DFT results

With r2SCAN meta-GGA, we obtain for a neutral vacancy on the iron sublattice in Sn3Fe2Mn in Cmmm a net magnetic moment of the vacancy supercell relative to the pristine supercell of -1.72 μB.

Calculations on a neutral vacancy on the silicon sublattice in Sr-åkermanite (strontium magnesium disilicate) with r2SCAN meta-GGA yield a net magnetic moment of the vacancy supercell relative to the pristine supercell of 0.00 μB.

With r2SCAN+rVV10, we obtain for a neutral vacancy on the bromine sublattice in Cs3As2Br9 (cesium arsenic bromide) in P-3m1 a net magnetic moment of the vacancy supercell relative to the pristine supercell of 1 μB.

With r2SCAN meta-GGA, we obtain for a neutral vacancy on the nitrogen sublattice in BeZnGe2N4 in Pc a net magnetic moment of the vacancy supercell relative to the pristine supercell of 1 μB.

Calculations on a neutral vacancy on the gallium sublattice in chalcopyrite lithium gallium telluride with r2SCAN+rVV10 yield a net magnetic moment of the vacancy supercell relative to the pristine supercell of 1 μB.

Calculations on a neutral vacancy on the barium sublattice in Pt5Ba in P6/mmm with r2SCAN meta-GGA yield a net magnetic moment of the vacancy supercell relative to the pristine supercell of 0.00 μB.

Calculations on a neutral vacancy on the iron sublattice in Pt7Fe3 in C2/m with r2SCAN meta-GGA yield a net magnetic moment of the vacancy supercell relative to the pristine supercell of -3.41 μB.

With r2SCAN+rVV10, we obtain for a neutral vacancy on the oxygen sublattice in palmierite-type barium orthovanadate a net magnetic moment of the vacancy supercell relative to the pristine supercell of 0.00 μB.

With r2SCAN+rVV10, we obtain for a neutral vacancy on the tellurium sublattice in Cd2MgTe3 in Cc a net magnetic moment of the vacancy supercell relative to the pristine supercell of 0.00 μB.

Calculations on a neutral vacancy on the iridium sublattice in IrCa2 in I4/mcm with r2SCAN meta-GGA yield a net magnetic moment of the vacancy supercell relative to the pristine supercell of 0.00 μB.

Calculations on a neutral V vacancy in Zn4V2O9 in P21 with r2SCAN+U yield a net magnetic moment of the vacancy supercell relative to the pristine supercell of 1 μB.

Calculations on a neutral vacancy on the calcium sublattice in GaPd2Ca2 in Fdd2 with r2SCAN meta-GGA yield a net magnetic moment of the vacancy supercell relative to the pristine supercell of 0.00 μB.

With r2SCAN meta-GGA, we obtain for a neutral vacancy on the nitrogen sublattice in NbLaN2 in R-3m a net magnetic moment of the vacancy supercell relative to the pristine supercell of 0.00 μB.

With r2SCAN+rVV10, we obtain for a neutral vacancy on the copper sublattice in CuLaTeS in P21/c a net magnetic moment of the vacancy supercell relative to the pristine supercell of 0.00 μB.

With r2SCAN meta-GGA, we obtain for a neutral vacancy on the selenium sublattice in beta-LiAsSe2 a net magnetic moment of the vacancy supercell relative to the pristine supercell of 0.00 μB.

Calculations on a neutral vacancy on the oxygen sublattice in GaPr3O6 in Cmc21 with r2SCAN+rVV10 (remark: 4f moments left out) yield a net magnetic moment of the vacancy supercell relative to the pristine supercell of 0.00 μB.

Calculations on a neutral vacancy on the aluminum sublattice in defect chalcopyrite Al2HgTe4 with r2SCAN+rVV10 yield a net magnetic moment of the vacancy supercell relative to the pristine supercell of 1 μB.

With r2SCAN meta-GGA, we obtain for a neutral O vacancy in K2WO4 in C2/m a net magnetic moment of the vacancy supercell relative to the pristine supercell of 0.00 μB.

Calculations on a neutral vacancy on the molybdenum sublattice in BaMoAs2O8 in C2/m with r2SCAN+U yield a net magnetic moment of the vacancy supercell relative to the pristine supercell of 2 μB.

With r2SCAN meta-GGA, we obtain for a neutral vacancy on the oxygen sublattice in Sr3Al2O6 (tristrontium aluminate) in I4/mmm a net magnetic moment of the vacancy supercell relative to the pristine supercell of 0.00 μB.

Calculations on a neutral Y vacancy in Y5Sb3 in P63/mcm with DFT (PBEsol) yield a net magnetic moment of the vacancy supercell relative to the pristine supercell of 0.00 μB.

With r2SCAN+U, we obtain for a neutral vacancy on the oxygen sublattice in WLuO4 in P2/c a net magnetic moment of the vacancy supercell relative to the pristine supercell of 2 μB.

Calculations on a neutral vacancy on the boron sublattice in hexagonal magnesium boron nitride with r2SCAN meta-GGA yield a net magnetic moment of the vacancy supercell relative to the pristine supercell of 1 μB.

Calculations on a neutral vacancy on the gallium sublattice in AlGa2N3 in Imm2 with r2SCAN meta-GGA yield a net magnetic moment of the vacancy supercell relative to the pristine supercell of 3 μB.

Calculations on a neutral vacancy on the oxygen sublattice in SrGe4O9 in P321 with r2SCAN meta-GGA yield a net magnetic moment of the vacancy supercell relative to the pristine supercell of 0.00 μB.

With r2SCAN meta-GGA, we obtain for a neutral O vacancy in AlBO3 in Cc a net magnetic moment of the vacancy supercell relative to the pristine supercell of 0.00 μB.

Calculations on a neutral vacancy on the silver sublattice in AgHoSe2 in P212121 with r2SCAN+rVV10 (remark: 4f moments left out) yield a net magnetic moment of the vacancy supercell relative to the pristine supercell of 0.00 μB.

With r2SCAN meta-GGA, we obtain for a neutral vacancy on the indium sublattice in In5Pd2Sr in Immm a net magnetic moment of the vacancy supercell relative to the pristine supercell of 0.00 μB.

With r2SCAN+rVV10, we obtain for a neutral vacancy on the lead sublattice in CdPb3Se4 in R-3m a net magnetic moment of the vacancy supercell relative to the pristine supercell of 0.00 μB.

Calculations on a neutral vacancy on the oxygen sublattice in PdAgO2 in Pmmm with r2SCAN meta-GGA yield a net magnetic moment of the vacancy supercell relative to the pristine supercell of 0.00 μB.

Calculations on a neutral Ag vacancy in Ag2PbGeS4 in Ama2 with r2SCAN meta-GGA yield a net magnetic moment of the vacancy supercell relative to the pristine supercell of 0.00 μB.

With r2SCAN meta-GGA, we obtain for a neutral vacancy on the selenium sublattice in Ga2BiSe4 in P4/nnc a net magnetic moment of the vacancy supercell relative to the pristine supercell of 0.00 μB.